Crystal	Symmetry	Case	Method	Remark	Result
Na3Cs3H4F2	Amm2, No. 38	-	DFT-r2SCAN	-	formation energy -1.01 eV/atom
Na2KSbO4	I-42m, No. 121	-	DFT-r2SCAN	-	mean electron effective mass 0.47 m_e
GaAl2PAs2	P3m1	-1.2% biaxial strain in the (0001) plane	DFT-HSE06	-	volume 21.6 Å³/atom
Al2GaN3	I4/mmm, No. 139	-1.6% biaxial strain in the (001) plane	DFT-PBEsol	-	energy relative to the unstrained cell 6.841 meV/atom; mean in-plane stress, positive in tension -8.110 GPa
GaInPSb	Pmm2, No. 25	-	DFT-r2SCAN	-	formation energy -0.25 eV/atom
La2AsO2	I4/mmm, No. 139	-	WC	without LO-TO splitting	highest zone-center phonon frequency 468 cm-1
Ga2TiZn	P4/mmm, No. 123	on the lattice of MgTiGa2	DFT-r2SCAN	-	mean distance to the nearest neighbour 2.819 Å; mean distance from the Zn site to its 12 nearest neighbours 2.840 Å
ZnCuZrMg	F-43m, No. 216	-	RPA@r2SCAN	-	formation energy -0.20 eV/atom